First-principles data

Compound; Space group; System; Functional; Remark; Result; measured
Mo₂SeTe₃; P2₁/m; -; r2SCAN meta-GGA; -; density of states N(E) averaged over approximately E_F ± 0.4 eV 0.290 states/eV per atom; -
InVTe₄; P2₁/m; magnetic ordering: ferromagnetic; PBE+D3(BJ); -; "density of states N(E) averaged over approximately E_F ± 0.4 eV 0.600 states/eV per atom; spin polarisation in the vicinity of the Fermi level 27.29 %; largest on-site spin moment 1.466 μ_B"; -
TaMo₃S₈; Imm2; +1% uniaxial deformation along [010], cell otherwise fixed; vdW-DF-C09; -; density of states N(E) averaged over approximately E_F ± 0.4 eV 0.231 states/eV per atom; -
MgLi₂P; Pnma; -; revPBE; -; density of states N(E) averaged over approximately E_F ± 0.4 eV 0.293 states/eV per atom; -
Ni; Fm-3m; no spin; DFT-LDA; doubtful; density of states N(E) averaged over approximately E_F ± 0.4 eV 2.177 states/eV per atom; -
WMo3N4; Pmm2; -; LAK; -; density of states N(E) averaged over approximately E_F ± 0.4 eV 0.528 states/eV per atom; -
Hf3W3C5; Cm; +1.5% biaxial strain in the (001) plane; r2SCAN meta-GGA; -; "density of states N(E) averaged over approximately E_F ± 0.4 eV 0.355 states/eV per atom; strain energy 7.960 meV atom⁻¹; average in-plane normal stress (+ tensile, − compressive) 6.923 GPa"; -
HfTi2TaSi8; Pm; -; rVV10; -; density of states N(E) averaged over approximately E_F ± 0.4 eV 0.374 states/eV per atom; -
Pd₃Co₃GeSi₂; P-6; magnetic ordering: ferromagnetic; GGA-PBE; -; "density of states N(E) averaged over approximately E_F ± 0.4 eV 0.800 states/eV per atom; spin polarisation in the vicinity of the Fermi level -46.72 %; largest on-site spin moment 0.696 μ_B"; -
RuCoAl₂; I4₁/amd; -; rSCAN; -; density of states N(E) averaged over approximately E_F ± 0.4 eV 0.474 states/eV per atom; -
V2Al5; P4/mbm; -; LAK; -; density of states N(E) averaged over approximately E_F ± 0.4 eV 0.506 states/eV per atom; -
spinel CuRh2S4; Fd-3m; -; DFT-LDA; doubtful; density of states N(E) averaged over approximately E_F ± 0.4 eV 0.465 states/eV per atom; -
Nb₂CN; Pmmm; P4/mmm atomic arrangement; GGA-PBEsol; -; "density of states N(E) averaged over approximately E_F ± 0.4 eV 0.444 states/eV per atom; energy difference ΔE with respect to the Pmm2 ordered configuration 10.78 meV atom⁻¹"; -
TiNbAlC; P-6m2; P-6m2 order with 0% unlike pairs; revPBE; -; density of states N(E) averaged over approximately E_F ± 0.4 eV 0.367 states/eV per atom; -
CoNiSi₄; P4/nmm; [001]–[100] shear strain: +5.4%; RPBE; -; "density of states N(E) averaged over approximately E_F ± 0.4 eV 0.228 states/eV per atom; strain energy 11.49 meV atom⁻¹; shear stress σ_s 5.046 GPa"; -
Hf₃Nb₅C₂N₆; Amm2; -; r2SCAN meta-GGA; -; density of states N(E) averaged over approximately E_F ± 0.4 eV 0.314 states/eV per atom; -
CsCl-type CoFe; -; -; r²SCAN+rVV10; doubtful: the cells may differ in a second way, such as a distortion that only some of them made, so their differences needn't come from the stated change; "density of states N(E) averaged over approximately E_F ± 0.4 eV 0.348 states/eV per atom; spin polarisation in the vicinity of the Fermi level -23.32 %; largest on-site spin moment 3.099 μ_B"; ordered moment 2.9 μB (for Fe)
Nb₂WO₆; P4₂/mnm; -; DFT-LDA; -; density of states N(E) averaged over approximately E_F ± 0.4 eV 0.446 states/eV per atom; -
W3SnS7Se; P3m1; on the lattice of W3VS7Se; DFT-LDA; -; density of states N(E) averaged over approximately E_F ± 0.4 eV 0.138 states/eV per atom; -
Ti₃VSi₈; Amm2; (001) plane strained biaxially by -2.4%; DFT-LDA; -; "density of states N(E) averaged over approximately E_F ± 0.4 eV 0.355 states/eV per atom; strain energy 20.16 meV atom⁻¹; average in-plane normal stress (+ tensile, − compressive) -10.46 GPa"; -
WCr₃O₈; Cmmm; (001) plane strained biaxially by +1.6%; r2SCAN meta-GGA; -; "density of states N(E) averaged over approximately E_F ± 0.4 eV 0.193 states/eV per atom; spin polarisation in the vicinity of the Fermi level 98.62 %; largest on-site spin moment 2.642 μ_B"; -
WRe₃S₂Se₆; P3m1; -; rVV10; doubtful; density of states N(E) averaged over approximately E_F ± 0.4 eV 0.696 states/eV per atom; -
Hf₂Ni₃Si₄; Cmce; (001) plane strained biaxially by +2%; optB88-vdW; -; "density of states N(E) averaged over approximately E_F ± 0.4 eV 0.426 states/eV per atom; strain energy 10.02 meV atom⁻¹; average in-plane normal stress (+ tensile, − compressive) 5.530 GPa"; -
TaNbS₅; P2/m; -; r2SCAN meta-GGA; -; density of states N(E) averaged over approximately E_F ± 0.4 eV 0.468 states/eV per atom; -